First-principles data

Calculations on the gas-phase reaction Hf(NHMe)(NMe2)3 → HfH(NMe2)3 + HN=CH2 with transition-state theory on PBE0-D3(BJ) (remark: not checked against measurements; the saddle lies below the separated products) yield a base-10 logarithm of the high-pressure limiting rate constant (in s⁻¹) at 200 °C of -8.9, a base-10 logarithm of the high-pressure limiting rate constant (in s⁻¹) at 300 °C of -5.2 and a base-10 logarithm of the high-pressure limiting rate constant (in s⁻¹) at 400 °C of -2.5. Calculations on the gas-phase reaction Si(NHEt)(NMe2)3 → SiH(NMe2)3 + HN=CHMe with transition-state theory on PBE0-D3(BJ) (remark: not checked against measurements) yield a base-10 logarithm of the high-pressure limiting rate constant (in s⁻¹) at 200 °C of -21.8, a base-10 logarithm of the high-pressure limiting rate constant (in s⁻¹) at 300 °C of -15.7 and a base-10 logarithm of the high-pressure limiting rate constant (in s⁻¹) at 400 °C of -11.4. Calculations on the gas-phase reaction BH2(NiPr2) → BH + HNiPr2 with transition-state theory on PBE0-D3(BJ) (remark: not checked against measurements; the saddle lies below the separated products) yield a base-10 logarithm of the high-pressure limiting rate constant (in s⁻¹) at 200 °C of -38.9, a base-10 logarithm of the high-pressure limiting rate constant (in s⁻¹) at 300 °C of -28.9 and a base-10 logarithm of the high-pressure limiting rate constant (in s⁻¹) at 400 °C of -21.9. Calculations on the gas-phase reaction Hf(OEt)4 → Hf(OH)(OEt)3 + C2H4 with transition-state theory on CCSD(T)//PBE0-D3(BJ) (remark: not checked against measurements) yield a base-10 logarithm of the high-pressure limiting rate constant (in s⁻¹) at 200 °C of -17.9, a base-10 logarithm of the high-pressure limiting rate constant (in s⁻¹) at 300 °C of -12.4 and a base-10 logarithm of the high-pressure limiting rate constant (in s⁻¹) at 400 °C of -8.5. Calculations on the gas-phase reaction Sr(OiPr)2 → Sr(OH)(OiPr) + propene with transition-state theory on ωB97M-V//PBE0-D3(BJ) (remark: not checked against measurements) yield a base-10 logarithm of the high-pressure limiting rate constant (in s⁻¹) at 200 °C of -15.2, a base-10 logarithm of the high-pressure limiting rate constant (in s⁻¹) at 300 °C of -10.2 and a base-10 logarithm of the high-pressure limiting rate constant (in s⁻¹) at 400 °C of -6.7. With transition-state theory on ωB97M(2)//PBE0-D3(BJ), we obtain for the gas-phase reaction AsH2(NHMe) → AsH + MeNH2 (remark: not checked against measurements; the products need a change of spin) a base-10 logarithm of the high-pressure limiting rate constant (in s⁻¹) at 200 °C of -8.1, a base-10 logarithm of the high-pressure limiting rate constant (in s⁻¹) at 300 °C of -4.4 and a base-10 logarithm of the high-pressure limiting rate constant (in s⁻¹) at 400 °C of -1.7. With transition-state theory on r2SCAN-D4//PBE0-D3(BJ), we obtain for the gas-phase reaction TiCl3(OEt) → TiCl3(OH) + C2H4 (remark: not checked against measurements) a base-10 logarithm of the high-pressure limiting rate constant (in s⁻¹) at 200 °C of -11.3, a base-10 logarithm of the high-pressure limiting rate constant (in s⁻¹) at 300 °C of -6.9 and a base-10 logarithm of the high-pressure limiting rate constant (in s⁻¹) at 400 °C of -3.7. With transition-state theory on ωB97M(2)//PBE0-D3(BJ), we obtain for the gas-phase reaction Ti(OMe)3(OEt) → TiH(OMe)3 + MeCHO (remark: not checked against measurements; the saddle lies below the separated products) a base-10 logarithm of the high-pressure limiting rate constant (in s⁻¹) at 200 °C of -10.0, a base-10 logarithm of the high-pressure limiting rate constant (in s⁻¹) at 300 °C of -5.9 and a base-10 logarithm of the high-pressure limiting rate constant (in s⁻¹) at 400 °C of -2.9. With transition-state theory on PBE0-D3(BJ), we obtain for the gas-phase reaction SnH3(NiPr2) → SnH2 + HNiPr2 (remark: not checked against measurements) a base-10 logarithm of the high-pressure limiting rate constant (in s⁻¹) at 200 °C of -5.8, a base-10 logarithm of the high-pressure limiting rate constant (in s⁻¹) at 300 °C of -2.5 and a base-10 logarithm of the high-pressure limiting rate constant (in s⁻¹) at 400 °C of -0.1. Calculations on the gas-phase reaction WO2HF → WO2 + HF with transition-state theory on PBE0-D3(BJ) (remark: not checked against measurements; the saddle lies below the separated products) yield a base-10 logarithm of the high-pressure limiting rate constant (in s⁻¹) at 200 °C of -24.1, a base-10 logarithm of the high-pressure limiting rate constant (in s⁻¹) at 300 °C of -17.0 and a base-10 logarithm of the high-pressure limiting rate constant (in s⁻¹) at 400 °C of -11.9. With transition-state theory on ωB97M(2)//PBE0-D3(BJ), we obtain for the gas-phase reaction AlCl2(StBu) → AlCl2(SH) + Me2C=CH2 (remark: not checked against measurements) a base-10 logarithm of the high-pressure limiting rate constant (in s⁻¹) at 200 °C of -8.7, a base-10 logarithm of the high-pressure limiting rate constant (in s⁻¹) at 300 °C of -4.7 and a base-10 logarithm of the high-pressure limiting rate constant (in s⁻¹) at 400 °C of -1.8. Calculations on the gas-phase reaction Ti(iPr)(NMe2)3 → TiH(NMe2)3 + propene with transition-state theory on ωB97M-V//PBE0-D3(BJ) (remark: not checked against measurements) yield a base-10 logarithm of the high-pressure limiting rate constant (in s⁻¹) at 200 °C of -3.9, a base-10 logarithm of the high-pressure limiting rate constant (in s⁻¹) at 300 °C of -1.0 and a base-10 logarithm of the high-pressure limiting rate constant (in s⁻¹) at 400 °C of 1.1.